Simulation summary

## B2 PtTi (Pm-3m)
MACE-MPA-0 (machine-learned potential) results
elastic constant C11: 93.48 GPa
elastic constant C12: 162.8 GPa
elastic constant C44: 51.93 GPa

## LiTlSnSb$_2$ (lithium thallium tin antimonide) (P-4m2, #115)
MACE-MPA-0 (machine-learned potential) results
elastic constant C11: 24.75 GPa
elastic constant C12: 20.26 GPa
elastic constant C13: 23.23 GPa
elastic constant C33: 38.92 GPa
elastic constant C44: -4.15 GPa